First-principles data

Hf diffusion in the Rh bulk / GGA-PBEsol (remark: the same calculation in r2SCAN missed its lab check) / energy of the substitutional Hf above the most stable state of Hf there 0.00 eV / energy of the pair of substitutional Hf and a vacancy on Rh sites above the most stable state of Hf there 1.91 eV